First-principles data

At the hybrid DFT (HSE06) level, sulfur on the oxygen site (S_O) (3-fold site) in hexagonal NaLa2C3O9F in #187 (1 in 27) shows a computed maximum bandgap in the neighbourhood of the Fermi energy of 5.150 eV and a computed E_LUMO − E_HOMO of 5.150 eV.

According to DFT (PBEsol), a (110)-oriented surface of tetragonal Sc3ZnAl2 intermetallic in #123 (7.0 Å film) (remark: doubtful: the cells may differ in a second way, such as a distortion that only some of them made, so their differences needn't come from the stated change) has a WF of 3.96 eV.

According to v2-sregTM, a neutral oxygen self-interstitial (O_i) in rhombohedral SmC3O6H3 in #160 (26-atom cell) has a density of states N(E) averaged over approximately EF ± 0.4 eV of 0.162 states/eV per atom, a spin polarization near EF of 95.18 %, a total spin moment ms of the cell of 10 μ_B and a maximum site-projected spin moment of 4.896 μ_B.

At the DFT (PBEsol) level, tetragonal ScZr3Cu4 intermetallic in #123 shows a formation enthalpy of -0.15 eV per atom.

According to BEEF-vdW, fluorine on the nitrogen site (F_N) (site 6 of 6) in monoclinic Hf4Zr3CN6 in #8 (1 in 18) has a density of states N(E) averaged over approximately EF ± 0.4 eV of 0.313 states/eV per atom.

At the DFT (r2SCAN) level, sulfur on the selenium site (S_Se) in trigonal La3BiSe2 (lanthanum bismuth selenide) in #164 (1 in 8) shows an energy of substitution of -0.27 eV.

At the DFT (r2SCAN) level, a (110)-oriented surface of cubic niobium monoxide in #221 (9.9 Å film) shows a density of states N(E) averaged over approximately EF ± 0.2 eV of 0.557 states/eV per atom.

At the DFT (r2SCAN) level, V substituting for Ta in Ta4AlS8 in F-43m (6.25% V) (remark: doubtful: the cells may differ in a second way, such as a distortion that only some of them made, so their differences needn't come from the stated change) shows a density of states N(E) averaged over approximately EF ± 0.4 eV of 0.321 states/eV per atom.

According to DFT (r2SCAN), Y8ON3 in C222 has an avg. distance from N to its 6 NNs of 2.427 angstrom.

According to DFT (PBEsol), Si substituting for N (next to 2 Ge and 1 Hf) in HfGeN2O in Cm (1 in 14) (remark: doubtful: it relaxed to a cell whose proportions differ from the given one's by over 8%) has a total spin moment ms of the cell of 1 μ_B and a maximum site-projected spin moment of 0.331 μ_B.

According to LAK, a neutral selenium-on-platinum antisite defect (Se_Pt) in trigonal TaPtSe2Te2 in #164 (24-atom cell, from the pure elements) (remark: doubtful: it includes the strain energy of another functional's geometry) has a ΔEf of 2.65 eV.

At the DFT (LDA) level, the (110) surface of half-Heusler ScNiBi in F-43m (4.4 Å film) (remark: doubtful: it includes the strain energy of another functional's geometry) shows a specific surface energy of 1.33 J m-2.

According to hybrid DFT (HSE06), a 2D slab of monoclinic NiBi2F8 (nickel bismuth fluoride) in #12 (1 layer) (remark: not the ground state) has an electron affinity (EA) of 3.87 eV.

At the SOGGA level, a neutral O interstitial in Sc10Ga3Bi3 in P-62m (32-atom cell) shows a density of states N(E) averaged over approximately EF ± 0.4 eV of 0.754 states/eV per atom.

At the DFT (LDA) level, a neutral Te-on-Hf antisite in HfZrCTe in P-3m1 (32-atom cell, from the pure elements) (remark: doubtful: it includes the strain energy of another functional's geometry) shows a ΔEf of 5.34 eV.

According to PET-OMat-S (machine-learned potential), W2Mo in Cmcm has a cell volume per atom of 16.0 A^3/atom.

At the hybrid DFT (HSE06) level, zirconium on the yttrium site (Zr_Y) in tetragonal YCoGe (yttrium cobalt germanide) in #129 (1 in 8) shows an energy of substitution of 0.26 eV.

According to DFT (PBEsol), orthorhombic ordered Ni4Zn2.5Hg0.5Ge in #65 has a computed VBM–CBM gap of 0.00 eV.

At the hybrid DFT (HSE06) level, a (100)-oriented surface of tetragonal Pt4Sn intermetallic in #87 (9.4 Å film) (remark: doubtful: it includes the strain energy of another functional's geometry) shows a specific surface energy of 1.56 J m-2.

According to r2SCAN+rVV10, the neutral bromine vacancy (V_Br) in a sheet of PtSe2Br2 (20-atom cell, from the pure elements) (remark: doubtful: it includes the strain energy of another functional's geometry) has a ΔEf of 1.61 eV.

According to r2SCAN+rVV10, lead on the indium site (Pb_In) (12-fold site) in trigonal Ca3In4Ge2 (calcium indium germanide) in #157 (1 in 12) has a density of states N(E) averaged over approximately EF ± 0.4 eV of 0.339 states/eV per atom.

According to WC, a (010)-oriented surface of orthorhombic BaMo2F8 (barium molybdenum fluoride) in #71 (12.5 Å film) (remark: not the ground state) has an ionization potential of 4.84 eV.

At the hybrid DFT (HSE06) level, the (110) surface of MgCdS2 in Pmc21 (14.1 Å film) shows a computed VBM–CBM gap of 3.23 eV.

At the rVV10 level, the neutral calcium vacancy (V_Ca) in trigonal Ca2CdI6 (calcium cadmium iodide) in #162 (27-atom cell) shows a total spin moment ms of the cell of 2 μ_B and a maximum site-projected spin moment of 0.326 μ_B.

According to DFT (r2SCAN), the neutral nitrogen vacancy (V_N) (next to 2 Hf, 2 Ti and 2 Zr) in triclinic Hf3ZrTi2N6 (hafnium zirconium titanium nitride) in #1 (36-atom cell, from the pure elements) has a ΔEf of 3.44 eV.

At the DFT (r2SCAN) level, HgCd4STe4 in I-4 shows a lattice parameter a of 10.15 angstrom, a lattice parameter c of 6.424 angstrom, a volumetric mass density of 5.987 g/cm³, an average distance from each atom to its closest neighbor of 2.703 angstrom and an avg. distance from Cd to its 4 NNs of 2.772 angstrom.

At the r2SCAN+SOC level, tetragonal TiTaSb (titanium tantalum antimonide) in #139 shows a cell volume per atom of 19.4 A^3/atom.

According to PET-OMat-S (machine-learned potential), Ga substituting for Al (11-fold site) in CrPt2Al4 in C2/m (1 in 24) has an energy of substitution of 0.53 eV.

At the r2SCAN+rVV10 level, manganese on the sulfur site (Mn_S) (site 1 of 3) in monoclinic zirconium trisulfide in #11 (1 in 24) (remark: doubtful: the moment doesn't fit the electron count, so bands are partly filled on this k-mesh) shows a computed E_LUMO − E_HOMO of 0.000 eV.

According to DFT (r2SCAN), the (110) surface of Ca2MgAu in P4/mmm (10.2 Å film) has a specific surface energy of 0.64 J m-2.

According to r2SCAN+D3(BJ), monoclinic V2MoS6 (vanadium molybdenum sulfide) in #12 has a lattice parameter a of 15.02 angstrom, a b lattice parameter of 3.184 angstrom, a lattice parameter c of 7.049 angstrom, a volumetric mass density of 4.099 g/cm³, an average distance from each atom to its closest neighbor of 2.306 angstrom and a β angle of the conventional unit cell of 110.3 degrees.

According to r2SCAN+SOC, a (100)-oriented surface of tetragonal Zr4RhGe (zirconium rhodium germanide) in #97 (9.8 Å film) has a WF of 3.18 eV.